Simulation summary

formula; symmetry; case; method; remark; result
3C-SiC; F-43m; Be on C's site, charge +4, Be relaxed off the site, like an interstitial beside a vacancy; PBEsol (partly with r²SCAN force constants) + T-matrix; "not checked against measurements; the defect's scattering is probably a little low; a weak resonance can come from the cell's size; from a small supercell, whose images affect the defect strongly"; resonant frequency of phonon–defect scattering 5.7 THz
zinc blende ZnS; F-43m, No. 216; missing S atom next to a missing S atom, in its lowest form at each charge; HSE06; not checked against measurements; "relaxation volume for q = -2, EF at the VBM -39.5 Å³; trace of the relaxation volume tensor for q = -2, EF at the CBM -59.8 Å³; (dE_f/dε_∥)_min over orientations, (001) biaxial strain, tension positive, q = -2, EF = E_VBM 112 meV/%; (dE_f/dε_∥)_max over orientations, (001) biaxial strain, tension positive, q = -2, EF = E_VBM 214 meV/%; dE_f/dε for uniaxial stress ∥ [110] (ε > 0 in tension, q = -2, EF = E_VBM, min. over orientations) 25 meV/%; maximum strain derivative of the defect formation energy over orientations, uniaxial tension along [110], charge state -2, Fermi level at the VBM 119 meV/%"